Crystal  Case  Method  Remark  E_onset(with defect) − E_onset(without defect) for the same atom's O K-edge absorption [eV]  Shift of the intensity-weighted mean energy of the O K-edge absorption vs. the same atom with the defect absent [eV]
amorphous InGaZnO4  O atom (neighbours Zn at 1.88 Å (which has 3 O), Zn at 1.98 Å (4 O), Zn at 2.05 Å (4 O), Zn at 2.12 Å (4 O); 2.34 Å from the defect) at an O vacancy (charge +2; the missing O was bonded to 2 In and 2 Zn; nearest metals Zn at 2.2 Å, In at 2.3 Å, In at 2.4 Å, Zn at 2.5 Å and Zn at 3.4 Å)  r2SCAN with half a core hole  such values missed their lab check; a learned potential made the glass  -0.35  -0.48